First-principles data

DFT (r2SCAN) run on hexagonal ThGa2 [P6/mmm] finished: width of the hyperbolic region = 0.00 eV, average interband contribution to Im(ε) in the 800–2500 nm range = 37
r2SCAN+rVV10 run on Cs2KTe3 [Cmcm] finished: width of the hyperbolic region = 2.02 eV, average interband contribution to Im(ε) in the 800–2500 nm range = 0.09
DFT (r2SCAN) run on rhombohedral Ca4Zn3 [R-3m] finished: width of the hyperbolic region = 0.00 eV, average interband contribution to Im(ε) in the 800–2500 nm range = 49
DFT (r2SCAN) run on trigonal Au6GeBi2 [P-3m1] finished: width of the hyperbolic region = 0.00 eV, average interband contribution to Im(ε) in the 800–2500 nm range = 51
r2SCAN+rVV10 run on monoclinic Y4GeAsTe2 [P2/m] finished: width of the hyperbolic region = 0.03 eV, average interband contribution to Im(ε) in the 800–2500 nm range = 1.7
DFT (r2SCAN) run on BaRhCuZn [R3m] finished: width of the hyperbolic region = 0.00 eV, average interband contribution to Im(ε) in the 800–2500 nm range = 22
DFT (r2SCAN) run on tetragonal Sc4PSe3 [I4/mmm] finished: width of the hyperbolic region = 0.05 eV, average interband contribution to Im(ε) in the 800–2500 nm range = 16
DFT (r2SCAN) run on tetragonal Ba3YZn4 [P4/mmm] finished: width of the hyperbolic region = 0.00 eV, average interband contribution to Im(ε) in the 800–2500 nm range = 33
DFT (r2SCAN) run on orthorhombic Ca2Ru3Ir2B4 [Fmmm] finished: width of the hyperbolic region = 0.00 eV, average interband contribution to Im(ε) in the 800–2500 nm range = 37
DFT (r2SCAN) run on CaAl6 [P4/nbm] finished: width of the hyperbolic region = 0.00 eV, average interband contribution to Im(ε) in the 800–2500 nm range = 48
DFT (r2SCAN) run on orthorhombic Sc3RhPt2 [Cmmm] finished: width of the hyperbolic region = 0.00 eV, average interband contribution to Im(ε) in the 800–2500 nm range = 15
DFT (r2SCAN) run on trigonal Ti8C3N3S2 [P-3m1] finished: width of the hyperbolic region = 0.00 eV, average interband contribution to Im(ε) in the 800–2500 nm range = 46
DFT (r2SCAN) run on Ca2Ni4GeP3 [P-4m2] finished: width of the hyperbolic region = 0.00 eV, average interband contribution to Im(ε) in the 800–2500 nm range = 26
DFT (r2SCAN) run on tetragonal CaLa2YCo [P4/mmm] finished: width of the hyperbolic region = 0.00 eV, average interband contribution to Im(ε) in the 800–2500 nm range = 37
DFT (r2SCAN) run on orthorhombic AgZn14Ga [Amm2] finished: width of the hyperbolic region = 0.00 eV, average interband contribution to Im(ε) in the 800–2500 nm range = 28
DFT (r2SCAN) run on C14 LuMg2 finished: width of the hyperbolic region = 0.00 eV, average interband contribution to Im(ε) in the 800–2500 nm range = 43
r2SCAN+rVV10 run on orthorhombic SrInSnBi [Pmmm] finished: width of the hyperbolic region = 0.00 eV, average interband contribution to Im(ε) in the 800–2500 nm range = 47
DFT (r2SCAN) run on trigonal SrPtRuO6 [P312] finished: width of the hyperbolic region = 0.04 eV, average interband contribution to Im(ε) in the 800–2500 nm range = 3.1
DFT (r2SCAN) run on orthorhombic Mg3AuZn2 [Cmmm] finished: width of the hyperbolic region = 0.00 eV, average interband contribution to Im(ε) in the 800–2500 nm range = 54
DFT (r2SCAN) run on CaPd2Al3 [P6/mmm] finished: width of the hyperbolic region = 0.00 eV, average interband contribution to Im(ε) in the 800–2500 nm range = 32
DFT (r2SCAN) run on MgAg12Al6 [R-3] finished: width of the hyperbolic region = 0.00 eV, average interband contribution to Im(ε) in the 800–2500 nm range = 56
DFT (r2SCAN) run on hexagonal ScAgIn [P-62m] finished: width of the hyperbolic region = 0.19 eV, average interband contribution to Im(ε) in the 800–2500 nm range = 37
DFT (r2SCAN) run on tetragonal Pt12In3Bi [P4/mmm] finished: width of the hyperbolic region = 0.00 eV, average interband contribution to Im(ε) in the 800–2500 nm range = 36
DFT (r2SCAN) run on tetragonal KNb4O5F [P4/mmm] finished: width of the hyperbolic region = 0.36 eV, average interband contribution to Im(ε) in the 800–2500 nm range = 4.1